Simulation summary

Compound, Functional, Remark, Thermochemical threshold energy at 0 K [eV]
the gas-phase dissociative ionization e⁻ + WHEt5 → WHEt4 + C2H5⁺ + 2 e⁻, B2GP-PLYP-D3(BJ)//ωB97X-D3(BJ), not checked against measurements, 9.72
the gas-phase dissociative ionization e⁻ + TePh2 → TePh⁺ + Ph + 2 e⁻, PBE0-D3(BJ)//ωB97X-D3(BJ), not checked against measurements, 10.48